{"compound": "ordered Hg0.5Zn0.5S", "space_group": "Cm, monoclinic", "system": "(010)-oriented surface, slab thickness = 7.9 Å", "method": "r2SCAN", "valence band maximum below the vacuum level [eV]": 6.07}
{"compound": "CaScAuTe3", "space_group": "P21/m", "system": "(110) surface, 10.9 Å film", "method": "r2SCAN", "remark": "doubtful: it includes the strain energy of another functional's geometry", "surface energy σ [J m-2]": 0.44}